DFT results

1. CaCuB in P-6m2: N12 (remark: doubtful: it relaxed to a cell whose proportions differ from the given one's by over 8%) lowest optical phonon at the zone centre (negative if imaginary) 189.3 cm⁻¹
2. ordered Cs0.5Rb0.5AlS2 in C2: r2SCAN hole mass (harmonic mean over directions) 1.840 m_e, highest zone-centre vibration of the computed cell 527.8 cm⁻¹, energy of mixing from RbAlS2 and CsAlS2 in the C2/c structure 3.710 meV/atom
3. Sr2AlTaO6 in Fm-3m, lattice fixed to that of Ba2AlTaO6: r2SCAN static permittivity 37.9 [observed: unstrained Sr2AlTaO6 (Fm-3m): static permittivity 12]
4. RbNbF3 in Pm-3m, lattice fixed to that of RbVF3: WC (remark: doubtful: a missing or small moment may come from starting with too little spin, or none) density of states within about 0.4 eV of the Fermi level 0.831 states/eV per atom
5. BaAlGaPo4 in I222: PET-MAD-S 1.6 (machine-learned potential) energy of formation -0.76 eV per atom
6. AgPdSn in Imm2: PBEsol Poisson's ratio (Hill average) 0.420, longitudinal speed of sound in a polycrystal 3.786 km/s, transverse speed of sound in a polycrystal 1.409 km/s, elastic Debye temperature 183.0 K
7. TaMoPtNi in Pmmm: PBEsol (remark: without LO-TO splitting) top optical phonon 235 cm⁻¹
8. ordered Cd0.25Hg0.25Zn0.5Se in P-42m: vdW-DF-cx energy of formation -0.50 eV per atom
9. Pb3SnSe3Te in R3m, -3% biaxial strain in the (0001) plane: LDA (remark: doubtful: differences from other cells or methods may come from unequal k-meshes, smearings or other settings) lowest optical phonon at the zone centre (negative if imaginary) 20.55 cm⁻¹
10. BiSbSe2Te in Cm: PET-OMAD-S+D3(BJ) (machine-learned potential) energy of formation -0.28 eV per atom
11. Ga4N3As in P3m1, -1.5% [1-100] uniaxial strain: PET-MAD-S 1.6 (machine-learned potential) energy relative to the unstrained cell 1.478 meV/atom, uniaxial stress, positive in tension -2.344 GPa
12. ZnSiO3 in P-1: r2SCAN (remark: without LO-TO splitting) top optical phonon 971 cm⁻¹